crystal	symmetry	system	method	remark	result
monoclinic HfO2	P21/c	interstitial H, net spin 1 μB at charge 0 and 0 μB at charge -1	r²SCAN	one charge is never the lowest (negative U); the host also self-traps holes; such energies were too low in their lab check	classical (Franck-Condon) emission energy for radiative hole capture at charge -1 0.50 eV; vertical photoionization energy for hole emission from charge state 0 3.90 eV
β-silicon nitride	-	Au<sub>Si</sub> center, M<sub>tot</sub> = 1 μ_B at q = 0, M<sub>tot</sub> = 0 μ_B at q = -1	r²SCAN	the spin is unsure; such energies were too low in their lab check	vertical emission energy for radiative capture of an electron by the defect in charge state 0 3.57 eV; vertical photoionization energy for electron emission from charge state -1 4.65 eV; classical (Franck-Condon) emission energy for radiative hole capture at charge -1 0.33 eV; vertical photoionization energy for hole emission from charge state 0 1.42 eV
diamond cubic Si	Fd-3m	interstitial H, net spin 0 μB at charge +1 and 1 μB at charge 0	DD-r2SCAN	one charge is never the lowest (negative U); such values missed their lab check	vertical emission energy for radiative capture of an electron by the defect in charge state +1 0.23 eV; vertical photoionization energy for electron emission from charge state 0 0.32 eV; classical (Franck-Condon) emission energy for radiative hole capture at charge 0 0.83 eV; vertical photoionization energy for hole emission from charge state +1 0.92 eV
4H-SiC	P63mc	vacancy of Si, on the quasi-cubic site of Si, net spin 2 μB at charge -2 and 1 μB at charge -3	HISS	such values missed their lab check	vertical emission energy for radiative capture of an electron by the defect in charge state -2 0.19 eV; vertical photoionization energy for electron emission from charge state -3 1.06 eV; classical (Franck-Condon) emission energy for radiative hole capture at charge -3 2.63 eV; vertical photoionization energy for hole emission from charge state -2 3.49 eV
α-quartz silica	-	H<sub>i</sub>-Ga<sub>Si</sub>, M<sub>tot</sub> = 1 μ_B at q = +1, M<sub>tot</sub> = 0 μ_B at q = 0	r²SCAN	one charge would lose its carrier to a band; depends on the cell's size; such energies were too low in their lab check	vertical emission energy for radiative capture of an electron by the defect in charge state +1 6.31 eV; vertical photoionization energy for hole emission from charge state +1 0.29 eV